First-principles data

DFT (r2SCAN) gives Mg14ZrZn (P-6m2, hexagonal) a Fermi-level density of states of 0.43 per eV per atom.

DFT (r2SCAN) gives Sc2HfNi9 (P63/mmc, hexagonal) a Sc magnetic moment of -0.05 μB and a Hf magnetic moment of -0.04 μB.

DFT (r2SCAN) gives TlNiPaS3 (Cmcm, orthorhombic) a hole mass along the a-axis of 1.4 m0, a c-axis hole effective mass of 14 m0 and an effective hole mass parallel to b of 42 m0.

r²SCAN+rVV10 predicts that AgCu2SnTe4 (I-42m, tetragonal) has a principal EFG component V_zz at the Ag site of -0.07 ×10²¹ V/m², an electric field gradient asymmetry η at the silver nucleus of 0.00, a principal EFG component V_zz at the Cu site of -0.43 ×10²¹ V/m², an electric field gradient asymmetry η at the copper nucleus of 0.00, a Cu quadrupolar coupling magnitude of 2.29 MHz and a highest NQR transition frequency for Cu of 1.15 MHz.

DFT (r2SCAN) predicts that In12GaSn3 (P4/mmm, tetragonal) has a mean Bader effective charge Q_B of In of 0.05 e, a mean Bader effective charge Q_B of Ga of -0.15 e and a mean Bader effective charge Q_B of Sn of -0.16 e.

r²SCAN+rVV10 shifted to the HSE06 gap predicts that Na3CeY2Se6 (C2/m, monoclinic) has a direct absorption edge (α = 1 μm⁻¹) of 3.17 eV, a computed onset energy in excess of the band gap E_g of 0.43 eV, a direct absorption edge (α = 10 μm⁻¹) of 5.23 eV, a direct contribution to the absorption coefficient at 589 nm of 0.00 per μm and a theoretical maximum power conversion efficiency of a 0.5 μm thick solar cell from direct absorption of 1.8 %.

DFT (r2SCAN) predicts that CaSc3Al8 (P3m1, trigonal) has an interband ε_2 at 0.5 eV of 89, an interband ε_2 at 0.75 eV of 46, an interband ε_2 at 1 eV of 32, an interband ε_2 at 1.25 eV of 22, an interband ε_2 at 1.5 eV of 23 and an interband ε_2 at 2 eV of 24.

In the lab, Tl5Se2Br (I4/mcm) shows a formation enthalpy of -384.3 kJ/mol, or -0.4979 eV/atom (298 K, EMF). r²SCAN+rVV10 predicts that Tl5Se2Br (I4/mcm, tetragonal) has a ΔE_hull of 0.0 meV atom⁻¹, an E_coh per atom of 2.90 eV atom⁻¹, a density of 8.71 g/cc and a SOC-corrected formation energy of -0.498 eV atom⁻¹.

r²SCAN+rVV10 gives K4AgAt3 (Cmmm, orthorhombic) a m_e* of 0.53 m0.

r²SCAN+rVV10 predicts that Sn4SbTe5 (I4/m, tetragonal) has an interband ε_2 at 3 eV of 11 and an interband ε_2 at 5 eV of 1.8.

DFT (r2SCAN) gives Sc3RuZn2 (P4/mmm, tetragonal) an average volume per atom of 18 Å³/atom.

hybrid DFT (HSE06) predicts that barium superoxide (C2, monoclinic) has a computed energy band gap of 2.3 eV.

DFT (r2SCAN) predicts that KAlSiO4 (P31c, trigonal) has an effective mass of holes in the a–b plane of 7.7 m0 and a c-axis hole effective mass of 1.2 m0.

DFT (r2SCAN) predicts that Ca3EuCl4F4 (P4mm, tetragonal) has an E_form of -3.5 eV atom⁻¹.

DFT (r2SCAN) predicts that MnSbSe (P21/c) has a magnitude of the Mn spin magnetic moment with spin-orbit coupling of 4.03 μB and a total spin mag. moment incl. SO coupling of 4.00 μB per formula unit.

DFT (r2SCAN) gives Mg3RuPd2Sn3 (P-62m) a shear modulus G of 35.9 GPa, a Young's modulus E of 96.0 GPa, a Poisson ratio of 0.34, a density of 7.39 g/cc, a bulk modulus (K) of 94.5 GPa and a universal anisotropy index A^U of 0.25.

hybrid DFT (HSE06) gives cuprous fluoride (I41/amd, tetragonal) a computed direct band gap of 2.60 eV and a bandgap calculated with spin–orbit coupling (SOC) of 2.58 eV.

DFT (r2SCAN) predicts that YIr2Si2 (I4/mmm, tetragonal) has an average volume of yttrium atoms by Bader partitioning of 14.3 Å^3, an average volume of iridium atoms by Bader partitioning of 21.7 Å^3 and an average volume of silicon atoms by Bader partitioning of 12.1 Å^3.

DFT (r2SCAN) predicts that SrPdGa (Pnma, orthorhombic) has a Pd quadrupolar coupling magnitude of 79.2 MHz, a highest NQR transition frequency for Pd of 23.6 MHz, a principal EFG component V_zz at the Ga site of 2.09 ×10²¹ V/m², an electric field gradient asymmetry η at the gallium nucleus of 0.33, a Ga quadrupolar coupling magnitude of 8.64 MHz and a highest NQR transition frequency for Ga of 4.40 MHz.

r²SCAN with spin–orbit coupling predicts that AgInCl4 (P-42c, tetragonal) has a valence-band spin splitting of 0.00 meV and a magnitude of the conduction-band spin splitting of 0.00 meV.

DFT (r2SCAN) predicts that V6RuPd (Pm-3, cubic) has a shear modulus G of 105 GPa, a Young's modulus E of 273 GPa, a Poisson ratio of 0.30, a density of 7.90 g/cc, a bulk modulus (K) of 227 GPa and a universal anisotropy index A^U of 0.35.

GW (G0W0 from r²SCAN) predicts that Sr3Ga2P4 (C2/c, monoclinic) has a computed energy band gap of 2.0 eV.

DFT (r2SCAN) gives Nb8C3N2 (C2/m, monoclinic) a real part of the dielectric constant at a wavelength of 633 nm of 4.7 and an ε_2 at 633 nm of 22.

r²SCAN+U+rVV10 gives K3PbMn2Cl9 (P-3m1, trigonal) an occupied Mn 3d band centre relative to the VBM of -2.84 eV, a number of 3p electrons per chlorine atom in filled states of 5.7 and an occupied Cl 3p band centre relative to the VBM of -2.24 eV.